Calculated properties

BiNiIn (No. 216) was studied in HSE06, where its volume per atom equals 21.5 A^3/atom.
Within PBEsol, AlTi4SiN2 (No. 187) is found to have a volume per atom of 12.4 A^3/atom.
Within rMS-RPBEl, AuAs (No. 164) is found to have a volume per atom of 21.4 A^3/atom.
Pd2Zr3Hf (No. 99) was studied in MS-B86bl, where its volume per atom equals 19.8 A^3/atom.
Within LDA, TlAgS (No. 187) is found to have a volume per atom of 22.1 A^3/atom.
Within vdW-DF3-opt1, Ru3Cu3NbTa2Ti3 (No. 35) is found to have a volume per atom of 14.6 A^3/atom.
Within HSE06, HfZr3Hg2 (P4mm) is found to have a volume per atom of 22.2 A^3/atom.
Zn2SnTl2Te4 (No. 12) was studied in HISS+SOC, where its volume per atom equals 31.9 A^3/atom.
Within HSE06, MoWSi2C4 (No. 156) is found to have a volume per atom of 11.4 A^3/atom.
Ba2Sb (No. 139) (-1% uniaxial strain parallel to [110]) was studied in PET-OMat-S (machine-learned potential), where its volume per atom equals 44.1 A^3/atom.
Al2STe2 (No. 44) was studied in LDA, where its volume per atom equals 27.3 A^3/atom.
Within SevenNet-l3i5 (machine-learned potential), Ag3Zr6TiHf2 (No. 65) (+3% equibiaxial strain in (001)) is found to have a volume per atom of 21.4 A^3/atom.